DFT results

We ran r²SCAN on interstitially incorporated Rh in amorphous Al2O3 (total charge +1, sample mean over the set of cells) (remark: a learned potential made the glass) and found that its network deformation energy of the glass in the activated state of the diffusion hop is 2.45 eV.